DFT results

- cubic LiScNiSi in F4̄3m, -1.2% biaxial strain in the (001) plane: DFT (PBEsol) total energy per atom referenced to zero strain 2.776 meV atom⁻¹, mean biaxial stress (tension positive) -2.800 GPa
- trigonal GeSi₅ in P3m1, -0.75% biaxial strain in the (0001) plane: DFT (LDA) total energy per atom referenced to zero strain 1.571 meV atom⁻¹, mean biaxial stress (tension positive) -1.670 GPa
- hexagonal ZrS₂ in P6₃mc, +3.6% uniaxial strain along [0001], other dimensions held: rev-vdW-DF2 total energy per atom referenced to zero strain 2.582 meV atom⁻¹, σ (uniaxial, tension positive) 0.926 GPa
- FrCsAt2 in P4/mmm, -1.6% biaxial strain in the (001) plane: optB86b-vdW total energy per atom referenced to zero strain 2.182 meV atom⁻¹, mean biaxial stress (tension positive) -0.425 GPa
- rock-salt BaO in Fm3̄m, +1% biaxial strain in the (110) plane: DFT (PBEsol) total energy per atom referenced to zero strain 1.659 meV atom⁻¹, mean biaxial stress (tension positive) 1.355 GPa
- orthorhombic IrAsTe in Pmn2₁, +1% biaxial strain in the (100) plane: DFT (PBEsol) total energy per atom referenced to zero strain 3.262 meV atom⁻¹, mean biaxial stress (tension positive) 2.463 GPa
- delafossite CuInO₂, +0.75% uniaxial strain along [11-20]: MACE-MPA-0 (machine-learned potential) total energy per atom referenced to zero strain 0.267 meV atom⁻¹, σ (uniaxial, tension positive) 0.795 GPa
- monoclinic BaCaNi in P2₁/m, -1% uniaxial strain along [100]: SevenNet-0 (machine-learned potential) (remark: doubtful: it relaxed to a cell whose proportions differ from the given one's by over 8%) total energy per atom referenced to zero strain 0.177 meV atom⁻¹, σ (uniaxial, tension positive) -0.165 GPa
- chalcopyrite MgSiAs₂, -3% biaxial strain in the (110) plane, other dimensions held: DFT (PBEsol) total energy per atom referenced to zero strain 19.25 meV atom⁻¹, mean biaxial stress (tension positive) -4.565 GPa
- SrCa2SSe2 in Immm, -1.2% biaxial strain in the (001) plane: DFT (LDA) total energy per atom referenced to zero strain 2.723 meV atom⁻¹, mean biaxial stress (tension positive) -1.475 GPa
- wurtzite BeTe, -1.2% biaxial strain in the (0001) plane: SCAN+rVV10 total energy per atom referenced to zero strain 3.090 meV atom⁻¹, mean biaxial stress (tension positive) -1.934 GPa
- tetragonal InAl₂NP₂ in I4̄m2, -4.5% uniaxial strain along [001]: MACE-MPA-0 (machine-learned potential) total energy per atom referenced to zero strain 7.795 meV atom⁻¹, σ (uniaxial, tension positive) -3.052 GPa